Compound & System & Functional & Remark & Result \\
\hline
bare AlN(10-10) & surface N atom (bonded to 4 Al, and to W of the adsorbate; 0.8 Å below the adsorbate-free surface's top heavy atom) beside reacted W(NtBu)2(NMe2)2 (split into C10H24N3W (on Al and N) and C2H6N (on Al)), coverage 0.59 per nm² & PBEsol ΔSCF on r²SCAN+rVV10 geometries & its lab check passed, but had no case like this; other products may be lower & N 1s binding energy (referenced to the vacuum level of the adsorbate-free surface, calibrated to one measured line) 401.69 eV; ΔE_B(N 1s) relative to the substrate line 0.34 eV \\
bare (10-10) face of beta-Si3N4 & surface N atom (bonded to 3 Si; 2.0 Å below the adsorbate-free surface's top heavy atom) beside reacted GaMe3 (split into CH3Ga (on N) and 2 × CH3 (on Si)), adsorption density 0.76 nm⁻² & r²SCAN ΔSCF on r²SCAN+rVV10 geometries & its lab check passed, but had no case like this; other products may be lower & N 1s binding energy (referenced to the vacuum level of the adsorbate-free surface, calibrated to one measured line) 403.38 eV; ΔE_B(N 1s) relative to the substrate line -0.13 eV; N 1s BE shift from the substrate line (initial-state part only) -0.10 eV; final-state (screening) contribution to the N 1s binding energy shift from the substrate line -0.03 eV \\
clean TiN(100) surface & surface N atom (bonded to 5 Ti, and to C of the adsorbate; 0.1 Å below the adsorbate-free surface's top heavy atom) beside intact adsorbed CF, adsorption density 0.86 nm⁻² & r²SCAN ΔSCF on r²SCAN+rVV10 geometries & its lab check passed, but had no case like this; at best metastable, as a reacted form is lower & N 1s binding energy (referenced to the Fermi level, calibrated to one measured line) 397.98 eV; ΔE_B(N 1s) relative to the substrate line 0.77 eV; N 1s BE shift from the substrate line (initial-state part only) 0.49 eV; final-state (screening) contribution to the N 1s binding energy shift from the substrate line 0.28 eV \\
hydroxylated monoclinic HfO2(-111), with 2.3 terminal OH and 2.3 bridging OH per nm² & N atom (bonded to 2 C and Si, and to Hf of the surface) of intact adsorbed SiH3(NEt2), coverage 0.76 per nm² & r²SCAN ΔSCF on r²SCAN+rVV10 geometries & its lab check passed, but had no case like this & N 1s binding energy (referenced to the vacuum level of the adsorbate-free surface, calibrated to one measured line) 403.01 eV \\
Si(100)(2×1) with 0.5 ML OH and 0.5 ML H paired on each dimer, with OH confined to one side of the row & N atom (in a molecule with no bond to the surface; bonded to 2 H and N; accepting an H bond from O; one of 2 alike) of intact adsorbed N2H4, adsorption density 0.85 nm⁻² & r²SCAN ΔSCF on r²SCAN+rVV10 geometries & the surface is metastable, as it has a lower form & N 1s binding energy (referenced to the vacuum level of the adsorbate-free surface, calibrated to one measured line) 405.61 eV \\